When CaRhAs in P213 is calculated with r2SCAN, the ε1 at 633 nm is -0.72 and the imaginary dielectric function ε2(633 nm) is 18.
We ran r2SCAN on LaNiRhSnAs in P4/nmm and found that its ε1 at 633 nm is 0.56 and its imaginary dielectric function ε2(633 nm) is 17.
When LaPdAl in Pbcm is calculated with r2SCAN, the ε1 at 633 nm is -6.0 and the imaginary dielectric function ε2(633 nm) is 18.
We ran r2SCAN+rVV10 on BaPd2SnSe4 in I-42m and found that its ε1 at 633 nm is 4.3 and its imaginary dielectric function ε2(633 nm) is 7.1.
When CeZnGa in P63/mmc is calculated with r2SCAN, the ε1 at 633 nm is -1.1 and the imaginary dielectric function ε2(633 nm) is 19.
When Zr3PN6 in Cmc21 is calculated with r2SCAN, the ε1 at 633 nm is 5.7 and the imaginary dielectric function ε2(633 nm) is 1.8.
We ran r2SCAN on ScAg6Si2 in P4/mmm and found that its ε1 at 633 nm is -4.9 and its imaginary dielectric function ε2(633 nm) is 12.
We ran r2SCAN on Zr3Co2PtAl3 in P-62m and found that its ε1 at 633 nm is 3.9 and its imaginary dielectric function ε2(633 nm) is 31.
When Cu5ZnAl2 in I41/amd is calculated with r2SCAN, the ε1 at 633 nm is -4.3 and the imaginary dielectric function ε2(633 nm) is 2.2.
When TiTa2Pt in P42/mmc is calculated with r2SCAN, the ε1 at 633 nm is -6.4 and the imaginary dielectric function ε2(633 nm) is 37.
We ran r2SCAN on EuCu4As2 in R-3m and found that its ε1 at 633 nm is 9.0 and its imaginary dielectric function ε2(633 nm) is 17.
When Ca4Au3In in Pmm2 is calculated with r2SCAN, the ε1 at 633 nm is -8.6 and the imaginary dielectric function ε2(633 nm) is 7.5.
We ran r2SCAN on Sr2AgAu3Ga4 in P-4m2 and found that its ε1 at 633 nm is -12 and its imaginary dielectric function ε2(633 nm) is 18.
When Ba3Pd4In4 in I-43m is calculated with r2SCAN, the ε1 at 633 nm is -2.1 and the imaginary dielectric function ε2(633 nm) is 9.1.
We ran r2SCAN on Sc2Zr in R32 and found that its ε1 at 633 nm is 0.07 and its imaginary dielectric function ε2(633 nm) is 25.
We ran r2SCAN on Zr6SnSb in Amm2 and found that its ε1 at 633 nm is 1.1 and its imaginary dielectric function ε2(633 nm) is 23.
We ran r2SCAN on Heusler Rh2HfAl and found that its ε1 at 633 nm is 3.6 and its imaginary dielectric function ε2(633 nm) is 17.
When Ca2Ag9In in R-3m is calculated with r2SCAN, the ε1 at 633 nm is -16 and the imaginary dielectric function ε2(633 nm) is 8.7.
We ran r2SCAN on B19 AuCd in Pmma and found that its ε1 at 633 nm is -22 and its imaginary dielectric function ε2(633 nm) is 17.
We ran r2SCAN on NdNiGa2 in Cmmm and found that its ε1 at 633 nm is -2.5 and its imaginary dielectric function ε2(633 nm) is 13.
When YNiZn11 in C2/m is calculated with r2SCAN, the ε1 at 633 nm is -3.4 and the imaginary dielectric function ε2(633 nm) is 21.
When Ta4GaSi in P4/mcc is calculated with r2SCAN, the ε1 at 633 nm is 6.0 and the imaginary dielectric function ε2(633 nm) is 24.
When TiNbC2 in P4/mmm is calculated with r2SCAN, the ε1 at 633 nm is 6.0 and the imaginary dielectric function ε2(633 nm) is 9.2.
When Ca2Tl2N in P-3m1 is calculated with r2SCAN, the ε1 at 633 nm is 2.2 and the imaginary dielectric function ε2(633 nm) is 11.